Crystal  Symmetry  System  Functional  Remark  Result
Y2RhGa6  P-3  neutral Rh-on-Y antisite, 27-atom cell, from the pure elements  r²SCAN  -  formation enthalpy 1.89 eV
Te8Ti3V  R-3m  -  rVV10  -  cell volume per atom 28.3 Å³/atom
BiSc5Te4  C2/m  S_{Te} center (site 1 of 2), 1 in 12  GGA-PBEsol  -  DOS within ~0.4 eV of E_F 0.578 states/eV per atom
Al4LaY5  P4/mmm  -  optB88-vdW  -  DOS within ~0.2 eV of E_F 0.646 states/eV per atom
C9Mo16Nb2  Cm  far pair  r²SCAN  -  a-axis lattice constant 10.95 Å; unit cell dimension b 9.056 Å; lattice constant c 7.058 Å; d_min(Nb–Nb) 4.771 Å
BaIrO6Sc(11-20)  P312  5.3 Å film  HSE  -  net magnetic moment μ 0.00 μB/atom
AuGaTe2  I-42d  V_{Au}^{0} center, 32-atom cell, from the pure elements  AM05  doubtful: it includes the strain energy of another functional's geometry  formation enthalpy -0.37 eV
TaCo2  Fd-3m  -  optB86b-vdW  -  DOS within ~0.4 eV of E_F 1.408 states/eV per atom; spin polarisation in the vicinity of the Fermi level -7.89 %; max. atomic spin moment m_s 0.241 μ_B
CdS2SeZn2  R3m  V_{Se}^{0} center, 24-atom cell  HSE12  doubtful: the k-mesh, or the interpolation on it, may be too coarse  calculated maximum bandgap in the neighbourhood of the Fermi energy 2.469 eV; calculated gap between the highest occupied and lowest unoccupied levels 2.469 eV
AsCs4I  R-3m  -  HSE  -  calculated maximum bandgap in the neighbourhood of the Fermi energy 0.284 eV; calculated gap between the highest occupied and lowest unoccupied levels 0.284 eV
CaZn5Zr4(101)  P4/mmm  6.6 Å film  AM05  -  DOS within ~0.2 eV of E_F 1.205 states/eV per atom
CuN9Ta8  R3m  far pair  MS1  -  DOS within ~0.4 eV of E_F 0.262 states/eV per atom
ordered Ga0.7Al0.3  P-1  Ge_{Ga} center (site 4 of 4), 1 in 28  DFT-LDA  doubtful: it includes the strain energy of another functional's geometry  substitutional energy 0.12 eV
Ag7Cu3(110)  P4/mmm  6.0 Å film  HSE  -  calculated E_gap 0.00 eV
Ga3Ge2Mg3Pt(10-10)  P-62m  17.5 Å film  r²SCAN  -  surface energy σ 0.82 J/m²
Ge2Mn  I4/mcm  -  r²SCAN  -  a-axis lattice constant 5.991 Å; lattice constant c 5.004 Å; volumetric mass density 7.404 g/cm³; mean nearest-neighbour distance 2.554 Å; shortest interatomic distance 2.502 Å